Calculations on MgSc4P4O (#215) with MACE-MPA-0 (machine-learned potential) yield an elastic constant C11 of 26.55 GPa, an elastic constant C12 of 112.1 GPa and an elastic constant C44 of 23.67 GPa.
With PET-OMat-S (machine-learned potential), we obtain for Mn2PBr (#156) (remark: not the ground state; doubtful: it relaxed to a cell whose proportions differ from the given one's by over 8%) an elastic constant C11 of 21.08 GPa, an elastic constant C12 of 13.61 GPa, an elastic constant C13 of 12.90 GPa, an elastic constant C33 of 46.75 GPa and an elastic constant C44 of -2.73 GPa.
Calculations on MoMnZnAl9 (#187) with MACE-MPA-0 (machine-learned potential) yield an elastic constant C11 of 116.7 GPa, an elastic constant C12 of 79.59 GPa, an elastic constant C13 of 50.82 GPa, an elastic constant C33 of 78.31 GPa and an elastic constant C44 of 0.24 GPa.
Calculations on body-centered cubic elemental silver with GFN1-xTB (tight binding) yield an elastic constant C11 of 98.70 GPa, an elastic constant C12 of 115.6 GPa and an elastic constant C44 of 45.34 GPa.